The vacancy-nitrogen pair (VAs–NAs) in GaAs (net charge +3 e) was studied in r2SCAN, where its QTAIM charge of a single Ga atom 4.8 Å away from the defect centre equals 0.62 e, its average net Bader charge of 4 arsenic atoms at a distance of 5.2 Å from the defect centre equals -0.67 e and its QTAIM charge of a single As atom 5.9 Å away from the defect centre equals -0.65 e.
The sulfur-nitrogen pair (SO–NO) in beta-Ga2O3 (C2/m) (defect charge -1, O sites with CN = 4 (host O–Ga 1.87–2.07 Å) and CN = 3 (host O–Ga 1.84–1.94 Å)) was studied in r2SCAN, where its mean net Bader charge of 2 gallium atoms located 3.3 Å from the center of the defect (algebraically higher of 2 site types there) equals 1.91 e, its average net Bader charge of 2 oxygen atoms at a distance of 3.8 Å from the defect centre equals -1.31 e and its average net Bader charge of 2 oxygen atoms at a distance of 3.9 Å from the defect centre equals -1.30 e.